Simulation summary

Crystal; Symmetry; Case; Functional; Remark; net spin moment [Bohr magnetons per atom]
PdFeOTe; P4/nmm; under 3 GPa pressure; PBEsol; -; 0.75
L11 CuNi; -; -; LDA; doubtful; 0.00